cubic AgYMg₂ in F-43m by PBEsol => lowest zone-centre optic mode frequency (negative when imaginary) 104.6 1/cm
tetragonal InRh₂Ta₂ in I4/mmm by PBEsol => lowest zone-centre optic mode frequency (negative when imaginary) 90.45 1/cm
tetragonal NbScGe in P4/nmm by PET-OMAD-S (machine-learned potential) => lowest zone-centre optic mode frequency (negative when imaginary) 122.7 1/cm
orthorhombic AuZr₃C in Cmcm by PBEsol => lowest zone-centre optic mode frequency (negative when imaginary) 81.47 1/cm
tetragonal GaCu₂Ti₃ in P4/mmm by PBEsol => lowest zone-centre optic mode frequency (negative when imaginary) 104.5 1/cm
LaRuPdSi2 in I-4m2 by PET-MAD-S 1.6 (machine-learned potential) => lowest zone-centre optic mode frequency (negative when imaginary) 106.3 1/cm
trigonal Co₂Rh₃Ru in P3m1 by PBEsol => lowest zone-centre optic mode frequency (negative when imaginary) 74.90 1/cm
orthorhombic InMg₂Ba₆ in Fmmm by PET-MAD-S 1.6 (machine-learned potential) => lowest zone-centre optic mode frequency (negative when imaginary) 40.01 1/cm
rhombohedral Al₂Nb₂Ti₃ in R-3m by PBEsol => lowest zone-centre optic mode frequency (negative when imaginary) 117.0 1/cm
tetragonal Zn₄Au₅Hf in P4/mmm by SevenNet-l3i5 (machine-learned potential) => lowest zone-centre optic mode frequency (negative when imaginary) 17.32 1/cm
rhombohedral Cr₆Ti₇ in R-3m by PBEsol => lowest zone-centre optic mode frequency (negative when imaginary) 72.59 1/cm
tetragonal Cu₄Mg₂Ca in I4/mcm by SevenNet-0 (machine-learned potential) => lowest zone-centre optic mode frequency (negative when imaginary) 58.91 1/cm
monoclinic InRuI₆ in C2 by MACE-MPA-0+D3(BJ) (machine-learned potential) => lowest zone-centre optic mode frequency (negative when imaginary) 41.11 1/cm
tetragonal VWO₄ in P-42₁m by PBEsol => lowest zone-centre optic mode frequency (negative when imaginary) 145.0 1/cm
rhombohedral YLiPo₂ in R-3m by PET-MAD-S 1.6 (machine-learned potential) => lowest zone-centre optic mode frequency (negative when imaginary) 67.46 1/cm
TaMnRuGa in F-43m by PBEsol => lowest zone-centre optic mode frequency (negative when imaginary) 169.5 1/cm
HfPd2P2 in P-3m1 by PET-MAD-S 1.6 (machine-learned potential) => lowest zone-centre optic mode frequency (negative when imaginary) 98.51 1/cm
La3Rh4Ga2 in C2/m by PBEsol => lowest zone-centre optic mode frequency (negative when imaginary) 55.38 1/cm
IrRhCo2 in I-4m2 by PET-OMat-S (machine-learned potential) => lowest zone-centre optic mode frequency (negative when imaginary) 149.8 1/cm
tetragonal InNa₄Br₅ in I4/m by SevenNet-l3i5 (machine-learned potential) => lowest zone-centre optic mode frequency (negative when imaginary) 31.12 1/cm
Co3PdNi2 in P-6m2 by EAM (force field) => lowest zone-centre optic mode frequency (negative when imaginary) 57.33 1/cm
tetragonal Au₂RhSc₃ in P4/mmm by PET-OMat-S (machine-learned potential) => lowest zone-centre optic mode frequency (negative when imaginary) 51.15 1/cm
CsAcSSe in R3m by MACE-MPA-0 (machine-learned potential) => lowest zone-centre optic mode frequency (negative when imaginary) 36.91 1/cm
tetragonal Ni₈W in I4/mmm by PET-OMat-S (machine-learned potential) => lowest zone-centre optic mode frequency (negative when imaginary) 146.7 1/cm
Au3Cu2 in C2/m by EAM (force field) => lowest zone-centre optic mode frequency (negative when imaginary) 84.95 1/cm
LuMg₂ Laves phase by PET-OMAD-S (machine-learned potential) => lowest zone-centre optic mode frequency (negative when imaginary) 50.61 1/cm
trigonal Fe₅Ge in P-3m1 by r2SCAN (remark: doubtful) => lowest zone-centre optic mode frequency (negative when imaginary) 130.9 1/cm
MgB2S4 in I4/m by PBEsol => lowest zone-centre optic mode frequency (negative when imaginary) 53.74 1/cm
rhombohedral AlCuAg₂Sc₄ in R-3m by PET-OMat-S (machine-learned potential) => lowest zone-centre optic mode frequency (negative when imaginary) 66.52 1/cm
monoclinic GaInSSe in P2/m by r2SCAN (remark: doubtful: it relaxed to a cell whose proportions differ from the given one's by over 8%) => lowest zone-centre optic mode frequency (negative when imaginary) 44.15 1/cm
monoclinic Ag₃TeS₃ in P2₁/m by PET-OMat-S (machine-learned potential) => lowest zone-centre optic mode frequency (negative when imaginary) 15.96 1/cm
tetragonal AlAg₂BSe₄ in I-4 by MACE-MPA-0 (machine-learned potential) => lowest zone-centre optic mode frequency (negative when imaginary) 30.79 1/cm